Simulation summary

* F diffusion along the Σ7 (321)[-111] symmetric tilt grain boundary in fcc Ir: r²SCAN (remark: this method missed its lab check) Q ∥ [-111] (incl. any defect formation) 1.87 eV, Q ∥ [1-45] (incl. any defect formation) 2.37 eV, activation energy difference relative to bulk diffusion, along the easiest direction -1.07 eV, activation energy of the triple product sδD_gb minus that of bulk diffusion (easiest direction) -2.72 eV
* HfB2 [P6/mmm], AlB2-type structure, in tension along [10-10], other stresses relaxed: RPBE true stress at 1% tensile strain 5.26 GPa, true stress at 2.5% tensile strain 12.5 GPa, true stress at 5% tensile strain 22.7 GPa, true stress at 7.5% tensile strain 29.3 GPa, true stress at 8.8% tensile strain 31.2 GPa, true stress at 10% tensile strain 32.5 GPa
* reaction Rh(acac)3* + O* → Rh(CH3C(O)CHC(CH2)O)(acac)2* + OH* on Rh(211) precovered with 5.6 O per nm², 1.78 nm² cell, acac: acetylacetonate: optB88-vdW//rev-vdW-DF2 (remark: the same calculation in rev-vdW-DF2 missed its lab check on clean surfaces' barriers; the layer rearranges into a higher form than its reference, and a lower one may exist) activation barrier with respect to the separately adsorbed reactants 1.21 eV
* H-saturated Si(100)-(2×1) dimer surface, one H per dimer atom, reaction Si-H* + Sb(OEt)3 → Si-Sb(OEt)2* + EtOH (ligand exchange on a hydrogen-ended surface), 1.18 nm² cell: HSE06-D3(BJ)//r2SCAN+rVV10 (remark: not checked against measurements) adsorption energy before reaction (negative if bound) -0.82 eV, overall reaction energy, from separated reactants to separated products -0.64 eV, reaction energy excluding product desorption (separated reactants to adsorbed products) -0.17 eV